DFT results

When an O atom (bonded to 1 In and 2 Ga; 2.88 Å from the defect) at an O vacancy holding two H (charge 0; as two H on metals; the missing O was bonded to 3 In and 1 Ga; nearest metals Ga at 1.7 Å, In at 2.1 Å, In at 2.3 Å, In at 2.6 Å and Zn at 3.4 Å) in glassy InGaZnO<sub>4</sub> is calculated with LAK on r2SCAN geometries (remark: such values missed their lab check; a learned potential made the glass), the electric quadrupole coupling constant C_Q of the O-17 nucleus is 4.22 MHz.
We ran r2SCAN on oxygen vacancy near the a-Al<sub>2</sub>O<sub>3</sub>/a-InGaZn<sub>4</sub>O<sub>7</sub> interface (a-InGaZn<sub>4</sub>O<sub>7</sub> side, 6.4 Å from interface 1, local coordination 1 Ga + 1 In + 2 Zn, Fermi level at the valence band maximum of a-InGaZn<sub>4</sub>O<sub>7</sub>, O<sub>2</sub> molecule reference) (remark: one site in one model; not converged with the cell's size; a lower structure may be missing; not checked against measurements) and found that its E^f (q = +2) is 0.90 eV.
When tetragonal (P42/nmc) ZrO<sub>2</sub>:Zn with Zn at a cation-site fraction of 3.12% and compensating V_O at an O-site fraction of 1.56% (in-plane cell vectors of the polar phase's (001) plane scaled by 0% biaxial strain, own orientation of lowest energy, one special quasi-random Zr<sub>31</sub>ZnO<sub>63</sub> cell) is calculated with r2SCAN (remark: not checked against measurements), the shortest axis of the pseudocubic unit cell is 5.070 angstrom, the b<sub>pc</sub> (a<sub>pc</sub> ≤ b<sub>pc</sub> ≤ c<sub>pc</sub>) is 5.094 angstrom and the longest pseudocubic lattice parameter is 5.280 angstrom.
We ran harmonic transition-state theory on r2SCAN+rVV10//rev-vdW-DF2 on the elementary step CH<sub>2</sub>C(CH)OH* + * → CHC(CH)OH* + H* on Ni(111) (remark: the same calculation in rev-vdW-DF2 missed its lab check on barriers) and found that its lg(k<sub>fwd</sub>/s⁻¹) at 200 °C is 8.6, its lg(k<sub>fwd</sub>/s⁻¹) at 300 °C is 9.4, its lg(k<sub>fwd</sub>/s⁻¹) at 400 °C is 10.0 and its log10 k<sub>b</sub> (s⁻¹ per site, unit coverages) at 300 °C is 7.9.